crystal; symmetry; theory; result
Sc2HfZr3Zn6; I4mm; PET-MAD-S 1.6 (machine-learned potential); "shear modulus (Hill average) 27.22 GPa; Young's modulus (Hill average) 74.44 GPa; highest zone-centre vibration of the computed cell 239.3 cm⁻¹; energy of mixing from ScZr2Zn3 and ScHf2Zn3 in the P4/mmm structure 0.933 meV/atom; Poisson's ratio (Hill average) 0.367; longitudinal speed of sound in a polycrystal 4.287 km/s"
HfAu2Al; P6_3/mmc; MACE-MPA-0 (machine-learned potential); "shear modulus (Hill average) 57.47 GPa; Young's modulus (Hill average) 152.0 GPa; elastic constant C11 218.5 GPa; elastic constant C12 113.7 GPa; elastic constant C13 81.35 GPa; elastic constant C33 298.4 GPa"
Al3As2Sb; Pmn2_1; PET-OMAD-S+D3(BJ) (machine-learned potential); "shear modulus (Hill average) 32.08 GPa; Young's modulus (Hill average) 82.67 GPa; Poisson's ratio (Hill average) 0.289; Vickers hardness (empirical estimate) 4.844 GPa; longitudinal speed of sound in a polycrystal 5.159 km/s; transverse speed of sound in a polycrystal 2.812 km/s"
CdMg3Zn2Te6; Cm; SevenNet-l3i5+D3(BJ) (machine-learned potential); "shear modulus (Hill average) 12.69 GPa; Young's modulus (Hill average) 34.60 GPa; highest zone-centre vibration of the computed cell 255.5 cm⁻¹; energy of mixing from CdZn5Te6 and CdMg5Te6 in the Cm structure 6.698 meV/atom; Poisson's ratio (Hill average) 0.364; longitudinal speed of sound in a polycrystal 3.549 km/s"
Ba2Mn2Al5In; I4/mmm; HSE06; "shear modulus (Hill average) 51.63 GPa; Young's modulus (Hill average) 125.5 GPa; highest zone-centre vibration of the computed cell 400.5 cm⁻¹; energy of mixing from BaMnAl3 and BaMnIn3 in the Pm-3m structure 69.91 meV/atom; Poisson's ratio (Hill average) 0.215; longitudinal speed of sound in a polycrystal 5.431 km/s"
Y2CoAl4Ge2; I4/mmm; SevenNet-0 (machine-learned potential); "shear modulus (Hill average) 25.66 GPa; Young's modulus (Hill average) 70.07 GPa; elastic constant C11 130.0 GPa; elastic constant C12 75.51 GPa; elastic constant C13 61.71 GPa; elastic constant C33 123.8 GPa"
Sn3Si3N8; Cc; MACE-MPA-0 (machine-learned potential); "shear modulus (Hill average) 58.73 GPa; Young's modulus (Hill average) 154.4 GPa; highest zone-centre vibration of the computed cell 867.2 cm⁻¹; Poisson's ratio (Hill average) 0.314; Vickers hardness (empirical estimate) 8.869 GPa; longitudinal speed of sound in a polycrystal 6.730 km/s"
La4SbSe2S; Imma; PET-OMat-S (machine-learned potential); "shear modulus (Hill average) 30.09 GPa; Young's modulus (Hill average) 78.08 GPa; Poisson's ratio (Hill average) 0.297; longitudinal speed of sound in a polycrystal 4.128 km/s; transverse speed of sound in a polycrystal 2.217 km/s; elastic Debye temperature 238.8 K"
Ta8Pd; I4/mmm; MACE-MPA-0 (machine-learned potential); "shear modulus (Hill average) 51.63 GPa; Young's modulus (Hill average) 143.4 GPa; elastic constant C11 273.1 GPa; elastic constant C12 187.6 GPa; elastic constant C13 187.6 GPa; elastic constant C33 263.9 GPa"
Sc2RuNi; Fm-3m; PET-OMat-S (machine-learned potential); "shear modulus (Hill average) 51.41 GPa; Young's modulus (Hill average) 135.4 GPa; elastic constant C11 185.4 GPa; elastic constant C12 91.74 GPa; elastic constant C44 54.70 GPa; Poisson's ratio (Hill average) 0.317"
MoWNi6Ga4; I4/mmm; MACE-MPA-0 (machine-learned potential); "shear modulus (Hill average) 61.53 GPa; Young's modulus (Hill average) 166.8 GPa; highest zone-centre vibration of the computed cell 241.9 cm⁻¹; energy of mixing from WNi3Ga2 and MoNi3Ga2 in the P4/mmm structure -3.522 meV/atom; Poisson's ratio (Hill average) 0.355; longitudinal speed of sound in a polycrystal 5.236 km/s"
LaNbMnGe2; I-4m2; PET-OMat-S (machine-learned potential); "shear modulus (Hill average) 39.79 GPa; Young's modulus (Hill average) 103.2 GPa; elastic constant C11 113.2 GPa; elastic constant C12 79.89 GPa; elastic constant C13 61.67 GPa; elastic constant C33 131.1 GPa"
In2Al2As3Sb; Amm2; PBEsol; "shear modulus (Hill average) 28.91 GPa; Young's modulus (Hill average) 74.38 GPa; Poisson's ratio (Hill average) 0.286; Vickers hardness (empirical estimate) 4.366 GPa"
HgZn2Te3; Cc; Stillinger-Weber (force field); "shear modulus (Hill average) 18.16 GPa; Young's modulus (Hill average) 48.51 GPa; Poisson's ratio (Hill average) 0.336; longitudinal speed of sound in a polycrystal 3.343 km/s; transverse speed of sound in a polycrystal 1.661 km/s; elastic Debye temperature 178.6 K"
K6O2Se; P-31m; MACE-MPA-0 (machine-learned potential); "shear modulus (Hill average) 4.66 GPa; Young's modulus (Hill average) 12.54 GPa; elastic constant C11 22.49 GPa; elastic constant C12 12.48 GPa; elastic constant C13 7.86 GPa; elastic constant C33 22.18 GPa"
Mg5VO6; C2/m; PBEsol; "shear modulus (Hill average) 118.8 GPa; Young's modulus (Hill average) 287.4 GPa; largest spin moment on one atom 2.287 μB; Poisson's ratio (Hill average) 0.209; longitudinal speed of sound in a polycrystal 9.053 km/s; transverse speed of sound in a polycrystal 5.489 km/s"
Au3Ag7; C2/m; MACE-MPA-0 (machine-learned potential); "shear modulus (Hill average) 27.07 GPa; Young's modulus (Hill average) 74.09 GPa; Poisson's ratio (Hill average) 0.368; longitudinal speed of sound in a polycrystal 3.230 km/s; transverse speed of sound in a polycrystal 1.475 km/s; elastic Debye temperature 189.0 K"
RbK2Ag3C6; C2/m; MACE-MPA-0 (machine-learned potential); "shear modulus (Hill average) 18.18 GPa; Young's modulus (Hill average) 46.71 GPa; highest zone-centre vibration of the computed cell 1925 cm⁻¹; energy of mixing from KAgC2 and RbAgC2 in the P4/mmm structure 2.308 meV/atom; Poisson's ratio (Hill average) 0.285; longitudinal speed of sound in a polycrystal 4.479 km/s"
BaSrRu2Te2O12; C2; SevenNet-l3i5 (machine-learned potential); "shear modulus (Hill average) 31.19 GPa; Young's modulus (Hill average) 83.24 GPa; highest zone-centre vibration of the computed cell 613.9 cm⁻¹; energy of mixing from SrRuTeO6 and BaRuTeO6 in the P312 structure 6.053 meV/atom; Poisson's ratio (Hill average) 0.334; longitudinal speed of sound in a polycrystal 4.878 km/s"
HfH2S2; C2/m; PET-OMAD-S+D3(BJ) (machine-learned potential); "shear modulus (Hill average) 17.15 GPa; Young's modulus (Hill average) 41.35 GPa; Poisson's ratio (Hill average) 0.206"
Ni5Si2; Cccm; PET-OMat-S (machine-learned potential); "shear modulus (Hill average) 52.34 GPa; Young's modulus (Hill average) 144.3 GPa; Poisson's ratio (Hill average) 0.379; longitudinal speed of sound in a polycrystal 5.996 km/s; transverse speed of sound in a polycrystal 2.648 km/s; elastic Debye temperature 398.8 K"
La2Ir6Zn; P-3m1; PET-OMAD-S (machine-learned potential); "shear modulus (Hill average) 18.59 GPa; Young's modulus (Hill average) 53.48 GPa; elastic constant C11 205.0 GPa; elastic constant C12 116.3 GPa; elastic constant C13 111.5 GPa; elastic constant C33 207.4 GPa"
SnPb3Se4; C2/m; GFN1-xTB (tight binding); "shear modulus (Hill average) 16.43 GPa; Young's modulus (Hill average) 41.84 GPa; Poisson's ratio (Hill average) 0.274"
BaCa2Mg2Sn2; R-3m; MACE-MPA-0 (machine-learned potential); "shear modulus (Hill average) 17.01 GPa; Young's modulus (Hill average) 41.99 GPa; elastic constant C11 54.11 GPa; elastic constant C12 17.73 GPa; elastic constant C13 12.54 GPa; elastic constant C33 44.98 GPa"